Q: What does r²SCAN give for the 11 non-hydroxyl O atoms (those within 4 Å of the defect) at interstitial H (charge -1; as a hydroxyl; nearest metals In at 2.6 Å, In at 2.7 Å, Zn at 2.8 Å, Ga at 2.8 Å and Zn at 3.2 Å) in amorphous In-Ga-Zn oxide (In:Ga:Zn = 2:1:1) (remark: not checked against measurements; a learned potential made the glass; it may ionize in a larger cell; metals trap two of the electrons, and in HSE06 such forms are almost never as stable as charge +1; without the cell's charged background, about 0.2 eV higher per unit of positive charge)?
A: The mean initial-state O 1s binding-energy shift (relative to the same atoms without the defect) is -0.06 eV.

Task: estimate the r2SCAN ΔSCF on r2SCAN+rVV10 geometries result for a Sn atom (bonded to 4 F) of gaseous tin tetrafluoride (SnF4) (free gas-phase molecule) (remark: its calibration, in a metal, may not carry over).
Answer: core-level Sn 3d5/2 binding energy (from the vacuum level, calibrated to one measured line) 496.12 eV

Q: What does transition-state theory on r2SCAN+rVV10 give for the reaction Hf(NMe2)4 → HfC8H24N4(H)* (in which the surface's O-H bond parts, with what it took from the surface in brackets; Hf(NMe2)4 = tetrakis(dimethylamido)hafnium) at a full inhibitor layer of methoxytrimethylsilane (bound by SiMe3(OMe) + H* → SiC3H9* + CH4O; 2.5 per nm²) on amorphous HfO2 with 6.7 OH per nm² (1.19 nm² cell, gas at 10 Pa) (remark: not checked against measurements; an unconfirmed saddle; one patch of a glass that a learned potential made; with estimated vibrations)?
A: The Arrhenius activation energy of the reaction from the adsorbed state (250 °C) is 0.23 eV, the log10 of the prefactor of the reaction from the adsorbed state in s⁻¹ (250 °C) is 11.2, the log10 of the rate constant of the reaction from the adsorbed state in s⁻¹ (250 °C) is 9.0 and the log10 of the forward rate per site in s⁻¹, ignoring the reverse reaction (250 °C) is -1.9.

Q: What does PBEsol + Landauer transport give for the (0001)-oriented HCP Ti/HCP Ru heterostructure (listed bottom to top, common cell with 13:16 surface unit cells, peak strain 1.1%, successive crystals' close-packed directions rotated 14°) (remark: the same calculation in r2SCAN missed its lab check; an idealized interface; may not be converged)?
A: The specific resistance is 1.62 fΩ m², the mean electron reflection probability (incident from the lower Ti) is 44.3 %, the mean electron reflection probability (incident from the upper Ru) is 77.8 % and the Landauer conductance per area is 0.3760 ×10¹⁵ S/m².

Q: What does B2GP-PLYP-D3(BJ)//ωB97X-D3(BJ) give for the gas-phase dissociation AlMe3(AsH3) → AlMe3 + AsH3 (remark: not checked against measurements)?
A: The bond dissociation energy at 0 K is 0.37 eV.

Q: What does r2SCAN ΔSCF give for a Mo_Al center in wurtzite AlN (charge +3, atom: Al with 4 N at 1.86 to 2.02 Å, 3.2 Å from the defect) (remark: such values missed their lab check, which had only other elements)?
A: The core-level Al 2p binding-energy shift (relative to the perfect crystal) is 1.66 eV, the initial-state part of the Al 2p shift (relative to the perfect crystal) is 1.71 eV and the final-state (screening) part of the Al 2p shift (relative to the perfect crystal) is -0.05 eV.

Task: estimate the HSE06 on r2SCAN geometries result for a Zn atom (bonded to 4 O at 1.93 to 1.97 Å) in amorphous In-Ga-Zn oxide (In:Ga:Zn = 1:1:2) (defect-free, quenched sample 5) (remark: such values missed their lab check; a learned potential made the glass).
Answer: quadrupole coupling C_Q of ⁶⁷Zn -10.2 MHz

Task: estimate the RPBE result for hydrogen impurity at the (112̄3)[11̄00] symmetric tilt boundary in hexagonal close-packed ruthenium (solute coverage of one atom per 0.83 nm²) (remark: the same calculation in r2SCAN missed its lab check).
Answer: segregation energy from an interstitial site in bulk Ru (negative if bound) (most stable site) -0.19 eV